Simulation summary

With DFT (r2SCAN), we obtain for an O atom (bonded to 2 In and 1 Zn at 2.04 to 2.09 Å) in non-crystalline In-Zn oxide of metal composition In:Zn = 1:2 (quenched, defect-free, sample ID 1) (remark: such values missed their lab check; a learned potential made the glass) a quadrupole coupling C_Q of ¹⁷O of 4.59 MHz and a field-gradient asymmetry η of 0.76.

Calculations on an O atom (bonded to 2 In and 1 Ga at 1.81 to 2.12 Å) in underdense amorphous InGaZnO₄ of density 4.75 g/cm³ (quenched, defect-free, sample ID 8) with r2SCAN with semicore states (remark: such values missed their lab check; a learned potential made the glass) yield a quadrupole coupling C_Q of ¹⁷O of 4.69 MHz.

Calculations on an O atom (bonded to 2 In and 2 Zn at 1.97 to 2.18 Å) (the higher in coupling of 2 such) in amorphous In-Zn oxide (In:Zn = 1:3) (defect-free, quenched sample 3) with DFT (r2SCAN) (remark: such values missed their lab check; a learned potential made the glass) yield a quadrupole coupling C_Q of ¹⁷O of 3.19 MHz and a field-gradient asymmetry η of 0.20.

With HSE06 on r2SCAN geometries, we obtain for an O atom (bonded to 2 In, 1 Ga and 1 Zn; 3.31 Å from the defect) at an O vacancy (charge 0; the missing O was bonded to 1 In and 3 Zn; nearest metals In at 1.5 Å, Zn at 1.5 Å, Zn at 2.4 Å, Zn at 2.9 Å and In at 3.5 Å) in non-crystalline In–Ga–Zn oxide with [In]:[Ga]:[Zn] = 5:1:6 (remark: such values missed their lab check; a learned potential made the glass; it may ionize in a larger cell) a quadrupole coupling C_Q of ¹⁷O of -1.43 MHz.

With DFT (r2SCAN), we obtain for an O atom (bonded to 3 Ga at 1.86 to 1.89 Å) (the lower in coupling of 2 such) in non-crystalline In–Ga–Zn oxide with [In]:[Ga]:[Zn] = 1:3:2 (quenched, defect-free, sample ID 4) (remark: such values missed their lab check; a learned potential made the glass) a quadrupole coupling C_Q of ¹⁷O of 5.99 MHz and a field-gradient asymmetry η of 0.24.

Calculations on an O atom (bonded to 1 In, 1 Ga and 1 Zn; 3.76 Å from the defect) at an O vacancy holding two H (charge +2; as one H on metal and a hydroxyl; the missing O was bonded to 4 In; nearest metals In at 2.1 Å, In at 2.3 Å, In at 2.6 Å, In at 2.6 Å and In at 3.3 Å) in non-crystalline In–Ga–Zn oxide with [In]:[Ga]:[Zn] = 4:2:3 with LAK on r2SCAN geometries (remark: such values missed their lab check; a learned potential made the glass; the sign means little, as η is near 1) yield a quadrupole coupling C_Q of ¹⁷O of 3.97 MHz.

With LAK on r2SCAN geometries, we obtain for an O atom (bonded to 4 In; 2.75 Å from the defect) at an O vacancy holding one H (charge +1; as H on metal; the missing O was bonded to 3 In and 1 Ga; nearest metals In at 2.0 Å, Ga at 2.0 Å, In at 2.7 Å, In at 3.3 Å and Ga at 3.6 Å) in non-crystalline In–Ga–Zn oxide with [In]:[Ga]:[Zn] = 2:1:1 (remark: such values missed their lab check; a learned potential made the glass; the sign means little, as η is near 1) a quadrupole coupling C_Q of ¹⁷O of 1.68 MHz.

Calculations on an O atom (bonded to 2 Ga and 1 Zn; 3.10 Å from the defect) at an O vacancy holding one H (charge -1; as H on metal; the missing O was bonded to 2 Ga and 2 Zn; nearest metals Ga at 1.4 Å, Ga at 1.7 Å, Ga at 2.1 Å, Ga at 3.0 Å and Ga at 3.6 Å) in non-crystalline Ga-Zn oxide of metal composition Ga:Zn = 5:1 with LAK on r2SCAN geometries (remark: such values missed their lab check; a learned potential made the glass; metals trap two of the electrons, and in HSE06 such forms are almost never as stable as charge +1) yield a quadrupole coupling C_Q of ¹⁷O of 5.64 MHz.

With DFT (r2SCAN), we obtain for an O atom (bonded to 2 Ga and 2 Zn; 3.91 Å from the defect) at an O vacancy holding one H (charge -1; as H on metal; the missing O was bonded to 2 Ga and 1 Zn; nearest metals In at 1.8 Å, Zn at 2.1 Å, Ga at 2.7 Å, In at 3.0 Å and Ga at 3.1 Å) in non-crystalline In–Ga–Zn oxide with [In]:[Ga]:[Zn] = 1:1:2 (remark: such values missed their lab check; a learned potential made the glass; it may ionize in a larger cell; metals trap two of the electrons, and in HSE06 such forms are almost never as stable as charge +1) a quadrupole coupling C_Q of ¹⁷O of -1.54 MHz and a field-gradient asymmetry η of 0.69.

With LAK on r2SCAN geometries, we obtain for an O atom (bonded to 1 In and 2 Ga; to 2 In and 2 Ga without the defect; 1.99 Å from the defect) at an O vacancy holding one H (charge +1; as H on metal; the missing O was bonded to 1 In and 2 Ga; nearest metals Ga at 2.1 Å, Ga at 2.4 Å, In at 2.7 Å, Zn at 3.2 Å and Zn at 3.2 Å) in non-crystalline In–Ga–Zn oxide with [In]:[Ga]:[Zn] = 2:1:2 (remark: such values missed their lab check; a learned potential made the glass) a quadrupole coupling C_Q of ¹⁷O of 3.72 MHz.

Calculations on an O atom (bonded to 3 Ga at 1.82 to 2.16 Å) in non-crystalline In–Ga–Zn oxide with [In]:[Ga]:[Zn] = 1:4:1 (quenched, defect-free, sample ID 2) with r2SCAN with semicore states (remark: such values missed their lab check; a learned potential made the glass) yield a quadrupole coupling C_Q of ¹⁷O of 7.02 MHz.

Calculations on an O atom (bonded to 1 In, 1 Ga and 2 Zn at 1.91 to 2.20 Å) in non-crystalline In–Ga–Zn oxide with [In]:[Ga]:[Zn] = 1:3:6 (quenched, defect-free, sample ID 1) with LAK on r2SCAN geometries (remark: such values missed their lab check; a learned potential made the glass) yield a quadrupole coupling C_Q of ¹⁷O of 1.71 MHz.

Calculations on an O atom (bonded to 4 In at 2.10 to 2.29 Å) in non-crystalline In-Zn oxide of metal composition In:Zn = 5:1 (quenched, defect-free, sample ID 1) with DFT (r2SCAN) (remark: such values missed their lab check; a learned potential made the glass) yield a quadrupole coupling C_Q of ¹⁷O of -2.01 MHz and a field-gradient asymmetry η of 0.36.

Calculations on an O atom (bonded to 2 In and 1 Ga; 3.52 Å from the defect) at an O vacancy (charge 0; the missing O was bonded to 4 In; nearest metals In at 1.7 Å, In at 2.1 Å, In at 2.5 Å, In at 2.6 Å and Ga at 3.8 Å) in non-crystalline In-Ga oxide of metal composition In:Ga = 1:1 with HSE06 on r2SCAN geometries (remark: such values missed their lab check; a learned potential made the glass; includes a lasting rearrangement of the glass) yield a quadrupole coupling C_Q of ¹⁷O of 6.01 MHz.

With HSE06 on r2SCAN geometries, we obtain for an O atom (bonded to 1 In and 3 Ga; 3.97 Å from the defect) at an O vacancy holding one H (charge -1; as H on metal; the missing O was bonded to 3 Ga; nearest metals Ga at 1.9 Å, Ga at 2.0 Å, Ga at 2.6 Å, Ga at 3.2 Å and Ga at 3.4 Å) in non-crystalline In-Ga oxide of metal composition In:Ga = 1:5 (remark: such values missed their lab check; a learned potential made the glass; metals trap two of the electrons, and in HSE06 such forms are almost never as stable as charge +1) a quadrupole coupling C_Q of ¹⁷O of 1.62 MHz.

With DFT (r2SCAN), we obtain for an O atom (bonded to 3 Ga; 3.08 Å from the defect) at an O vacancy (charge +2; the missing O was bonded to 1 In and 2 Ga; nearest metals Ga at 1.8 Å, Ga at 2.2 Å, In at 2.7 Å, Ga at 3.5 Å and Ga at 3.5 Å) in non-crystalline In-Ga oxide of metal composition In:Ga = 1:2 (remark: such values missed their lab check; a learned potential made the glass; includes a lasting rearrangement of the glass) a quadrupole coupling C_Q of ¹⁷O of 4.77 MHz and a field-gradient asymmetry η of 0.60.

Calculations on an O atom (bonded to 1 In and 4 Zn; 3.81 Å from the defect) at an O vacancy holding two H (charge +2; as one H on metal and a hydroxyl; the missing O was bonded to 3 In and 1 Zn; nearest metals Zn at 1.9 Å, In at 2.2 Å, In at 2.2 Å, In at 2.7 Å and Zn at 3.3 Å) in non-crystalline In-Zn oxide of metal composition In:Zn = 1:1 with DFT (r2SCAN) (remark: such values missed their lab check; a learned potential made the glass; the structure isn't a minimum in HSE06) yield a quadrupole coupling C_Q of ¹⁷O of 2.06 MHz and a field-gradient asymmetry η of 0.35.

Calculations on an O atom (bonded to 1 In and 2 Zn at 1.90 to 2.09 Å) in non-crystalline In–Ga–Zn oxide with [In]:[Ga]:[Zn] = 2:1:3 (quenched, defect-free, sample ID 2) with HSE06 on r2SCAN geometries (remark: such values missed their lab check; a learned potential made the glass) yield a quadrupole coupling C_Q of ¹⁷O of 3.30 MHz.

With LAK on r2SCAN geometries, we obtain for an O atom (bonded to 2 Ga and 1 Zn at 1.86 to 2.06 Å) in non-crystalline In–Ga–Zn oxide with [In]:[Ga]:[Zn] = 1:2:1 (quenched, defect-free, sample ID 1) (remark: such values missed their lab check; a learned potential made the glass) a quadrupole coupling C_Q of ¹⁷O of 3.51 MHz.

With LAK on r2SCAN geometries, we obtain for an O atom (bonded to 3 In; 3.55 Å from the defect) at an O vacancy (charge 0; the missing O was bonded to 2 In and 1 Ga; nearest metals In at 1.7 Å, In at 2.3 Å, Ga at 2.4 Å, Ga at 3.1 Å and Zn at 3.5 Å) in non-crystalline In–Ga–Zn oxide with [In]:[Ga]:[Zn] = 3:1:2 (remark: such values missed their lab check; a learned potential made the glass; it may ionize in a larger cell) a quadrupole coupling C_Q of ¹⁷O of 5.50 MHz.